Calculated properties

1. Sr2Pd3Zn5 [Ibam]: r²SCAN electrons per atom (filled shells, Pd 4d) 9.7, band centre from the Fermi level (filled shells, Pd 4d) -3.03 eV, electrons per atom (filled shells, Zn 3d) 10, band centre from the Fermi level (filled shells, Zn 3d) -7.38 eV
2. CsCuPS3 [#14]: r2SCAN+rVV10 electrons per atom (filled shells, Cs 5p) 6.0, band centre from the valence band top (filled shells, Cs 5p) -8.17 eV, electrons per atom (filled shells, Cu 3d) 9.8, band centre from the valence band top (filled shells, Cu 3d) -1.62 eV, electrons per atom (filled shells, P 3p) 2.9, electrons per atom (filled shells, S 3p) 4.7
3. Am(HF)(BF4)2F [#11]: r²SCAN electrons per atom (filled shells, Am 6d) 0.9, band centre from the valence band top (filled shells, Am 6d) -5.90 eV, electrons per atom (filled shells, Am 5f) 6.1, band centre from the valence band top (filled shells, Am 5f) -0.49 eV, electrons per atom (filled shells, B 2p) 0.8, band centre from the valence band top (filled shells, B 2p) -7.65 eV
4. Ti3Pd4Al2 [#12]: r²SCAN electrons per atom (filled shells, Ti 3d) 2.8, band centre from the Fermi level (filled shells, Ti 3d) -2.01 eV, electrons per atom (filled shells, Pd 4d) 9.2, band centre from the Fermi level (filled shells, Pd 4d) -3.97 eV, electrons per atom (filled shells, Al 3p) 2.5, band centre from the Fermi level (filled shells, Al 3p) -3.19 eV
5. Tl2PbNpCl8 [#10]: r2SCAN+U electrons per atom (filled shells, Np 6d) 2.1, electrons per atom (filled shells, Np 5f) 3.8, band centre from the valence band top (filled shells, Np 5f) -1.64 eV, electrons per atom (filled shells, Cl 3p) 5.4, band centre from the valence band top (filled shells, Cl 3p) -2.25 eV
6. ZrGeTe3Se [#36]: r2SCAN+rVV10 electrons per atom (filled shells, Zr 4d) 3.0, band centre from the valence band top (filled shells, Zr 4d) -2.69 eV, electrons per atom (filled shells, Ge 4s) 1.6, band centre from the valence band top (filled shells, Ge 4s) -8.26 eV, electrons per atom (filled shells, Ge 4p) 2.4, electrons per atom (filled shells, Te 5s) 1.8
7. YMg7 [Fm-3m]: r²SCAN electrons per atom (filled shells, Y 4d) 3.1, band centre from the Fermi level (filled shells, Y 4d) -1.02 eV
8. FrNiBr3 [#194]: r2SCAN+U+rVV10 electrons per atom (filled shells, Ni 3d) 8.3, band centre from the valence band top (filled shells, Ni 3d) -3.26 eV, electrons per atom (filled shells, Br 4p) 5.6, band centre from the valence band top (filled shells, Br 4p) -1.47 eV
9. BaAg2SbCl8 [#2]: r2SCAN+rVV10 electrons per atom (filled shells, Ag 4d) 9.8, band centre from the Fermi level (filled shells, Ag 4d) -2.47 eV, electrons per atom (filled shells, Ba 5p) 6.0, band centre from the Fermi level (filled shells, Ba 5p) -12.07 eV, electrons per atom (filled shells, Sb 5s) 1.8, band centre from the Fermi level (filled shells, Sb 5s) -8.38 eV
10. Pd12Pt3Ag [#123]: r²SCAN electrons per atom (filled shells, Pd 4d) 9.3, band centre from the Fermi level (filled shells, Pd 4d) -2.59 eV, electrons per atom (filled shells, Pt 5d) 8.9, band centre from the Fermi level (filled shells, Pt 5d) -2.98 eV, electrons per atom (filled shells, Ag 4d) 9.8, band centre from the Fermi level (filled shells, Ag 4d) -4.22 eV
11. MgIrPd2B [#123]: r²SCAN electrons per atom (filled shells, Ir 5d) 8.2, band centre from the Fermi level (filled shells, Ir 5d) -2.66 eV, electrons per atom (filled shells, Pd 4d) 9.3, band centre from the Fermi level (filled shells, Pd 4d) -3.39 eV, electrons per atom (filled shells, B 2p) 2.5, band centre from the Fermi level (filled shells, B 2p) -4.96 eV
12. Ni2Pd3Pt2 [#12]: r²SCAN electrons per atom (filled shells, Ni 3d) 8.6, band centre from the Fermi level (filled shells, Ni 3d) -2.26 eV, electrons per atom (filled shells, Pd 4d) 9.3, band centre from the Fermi level (filled shells, Pd 4d) -2.95 eV, electrons per atom (filled shells, Pt 5d) 9.0, band centre from the Fermi level (filled shells, Pt 5d) -3.17 eV
13. La4NiAg3 [#25]: r²SCAN electrons per atom (filled shells, Ag 4d) 9.7, band centre from the Fermi level (filled shells, Ag 4d) -5.30 eV
14. EuPd [#63]: r²SCAN electrons per atom (filled shells, Eu 5d) 1.4, band centre from the Fermi level (filled shells, Eu 5d) -2.15 eV, electrons per atom (filled shells, Eu 4f) 6.8, band centre from the Fermi level (filled shells, Eu 4f) -0.23 eV, electrons per atom (filled shells, Pd 4d) 9.4, band centre from the Fermi level (filled shells, Pd 4d) -2.85 eV
15. La3Sb2Te [Immm]: r2SCAN+rVV10 electrons per atom (filled shells, La 5d) 2.0, electrons per atom (filled shells, La 4f) 0.2, band centre from the Fermi level (filled shells, La 4f) -2.00 eV, electrons per atom (filled shells, Sb 5s) 1.5, band centre from the Fermi level (filled shells, Sb 5s) -9.18 eV, electrons per atom (filled shells, Sb 5p) 3.7
16. RbMnSeCl6 [#1]: r2SCAN+U+rVV10 electrons per atom (filled shells, Rb 4p) 6.0, band centre from the valence band top (filled shells, Rb 4p) -9.96 eV, electrons per atom (filled shells, Mn 3d) 5.1, band centre from the valence band top (filled shells, Mn 3d) -4.40 eV, electrons per atom (filled shells, Se 4p) 3.6, electrons per atom (filled shells, Cl 3p) 5.4
17. CsHSi2O5 [#62]: r²SCAN electrons per atom (filled shells, O 2p) 5.2, band centre from the valence band top (filled shells, O 2p) -2.58 eV
18. CoPt5Zn4 [P4/mmm]: r²SCAN electrons per atom (filled shells, Co 3d) 7.6, band centre from the Fermi level (filled shells, Co 3d) -2.71 eV, electrons per atom (filled shells, Pt 5d) 9.3, band centre from the Fermi level (filled shells, Pt 5d) -3.43 eV, electrons per atom (filled shells, Zn 3d) 10, band centre from the Fermi level (filled shells, Zn 3d) -7.40 eV
19. K2NiTeO6 [#146]: r2SCAN+U electrons per atom (filled shells, Te 5p) 1.2, band centre from the valence band top (filled shells, Te 5p) -4.74 eV, electrons per atom (filled shells, O 2p) 5.0, band centre from the valence band top (filled shells, O 2p) -2.04 eV
20. BiPt3O8 [#186]: r²SCAN electrons per atom (filled shells, Bi 6s) 1.7, band centre from the Fermi level (filled shells, Bi 6s) -9.25 eV, electrons per atom (filled shells, Bi 6p) 1.2, band centre from the Fermi level (filled shells, Bi 6p) -5.08 eV, electrons per atom (filled shells, Pt 5d) 7.6, band centre from the Fermi level (filled shells, Pt 5d) -4.49 eV
21. Eu5Sn3S12 [Pmc21]: r²SCAN electrons per atom (filled shells, Eu 5d) 1.5, electrons per atom (filled shells, Eu 4f) 6.6, band centre from the Fermi level (filled shells, Eu 4f) -0.51 eV, electrons per atom (filled shells, Sn 5s) 1.2, band centre from the Fermi level (filled shells, Sn 5s) -8.35 eV, electrons per atom (filled shells, Sn 5p) 1.9
22. Ra2CeNbO6 [C2/m]: r2SCAN+U electrons per atom (filled shells, Ce 5d) 1.2, band centre from the valence band top (filled shells, Ce 5d) -5.05 eV, electrons per atom (filled shells, Ce 4f) 1.3, band centre from the valence band top (filled shells, Ce 4f) -0.48 eV, electrons per atom (filled shells, Nb 4d) 2.5, band centre from the valence band top (filled shells, Nb 4d) -5.97 eV
23. Y4PdSe2S [#10]: r²SCAN electrons per atom (filled shells, S 3p) 4.7, band centre from the Fermi level (filled shells, S 3p) -5.19 eV
24. La3HfSb5 [P63/mcm]: r2SCAN+rVV10 electrons per atom (filled shells, La 5d) 2.1, electrons per atom (filled shells, La 4f) 0.2, band centre from the Fermi level (filled shells, La 4f) -1.44 eV, electrons per atom (filled shells, Hf 5d) 3.0, band centre from the Fermi level (filled shells, Hf 5d) -2.48 eV, electrons per atom (filled shells, Sb 5s) 1.5
25. C18H8N5S2 [#11]: r2SCAN+rVV10 electrons per atom (filled shells, C 2p) 2.6, band centre from the Fermi level (filled shells, C 2p) -5.92 eV, electrons per atom (filled shells, H 1s) 0.7, band centre from the Fermi level (filled shells, H 1s) -6.78 eV, electrons per atom (filled shells, N 2p) 3.5, band centre from the Fermi level (filled shells, N 2p) -4.50 eV
26. caesium dihydrogen phosphate [#14]: r²SCAN electrons per atom (filled shells, O 2p) 5.1, band centre from the valence band top (filled shells, O 2p) -2.69 eV
27. FeIrPd [#129]: r²SCAN electrons per atom (filled shells, Fe 3d) 6.4, band centre from the Fermi level (filled shells, Fe 3d) -3.75 eV, electrons per atom (filled shells, Ir 5d) 8.0, band centre from the Fermi level (filled shells, Ir 5d) -3.60 eV, electrons per atom (filled shells, Pd 4d) 9.4, band centre from the Fermi level (filled shells, Pd 4d) -2.96 eV
28. HfTiAgAu [#99]: r²SCAN electrons per atom (filled shells, Au 5d) 9.5, band centre from the Fermi level (filled shells, Au 5d) -5.31 eV
29. Cs2SeBr2F4 [#139]: r2SCAN+rVV10 electrons per atom (filled shells, Cs 5p) 6.0, band centre from the valence band top (filled shells, Cs 5p) -7.05 eV, electrons per atom (filled shells, Se 4p) 2.0, band centre from the valence band top (filled shells, Se 4p) -6.33 eV, electrons per atom (filled shells, Br 4p) 5.4, band centre from the valence band top (filled shells, Br 4p) -1.71 eV
30. GdFe4P12 [#204]: r²SCAN electrons per atom (filled shells, Gd 5d) 2.3, band centre from the Fermi level (filled shells, Gd 5d) -4.40 eV, electrons per atom (filled shells, Gd 4f) 7.1, band centre from the Fermi level (filled shells, Gd 4f) -5.05 eV, electrons per atom (filled shells, Fe 3d) 7.1, band centre from the Fermi level (filled shells, Fe 3d) -1.45 eV
31. NbFeIrAl [F-43m]: r²SCAN electrons per atom (filled shells, Al 3p) 2.4, band centre from the Fermi level (filled shells, Al 3p) -3.93 eV
32. K2NiPd3F12 [P1]: r2SCAN+U electrons per atom (filled shells, K 3p) 6.0, band centre from the valence band top (filled shells, K 3p) -12.61 eV, electrons per atom (filled shells, Ni 3d) 8.1, band centre from the valence band top (filled shells, Ni 3d) -3.15 eV, electrons per atom (filled shells, Pd 4d) 8.0, band centre from the valence band top (filled shells, Pd 4d) -2.97 eV